a bilayer of MoSiGeN4 (N-Ge-N-Mo-N-Si-N from the bottom) on MoSi2N4 sliding from AbBcBbA BcCaCcB to AbBcBbA CaAbAaC stacking (stacking sequence read from the bottom up, capital letters denote anions, lattice-matched by strain) was studied in HSE06-D3(BJ) on r2SCAN+rVV10 geometries (remark: not checked against measurements), where its change in the electrostatic potential step (vacuum above minus below) equals -220.7 mV and its switchable 2D polarization (half the magnitude of the change in the vertical dipole per area) equals 0.977 pC/m.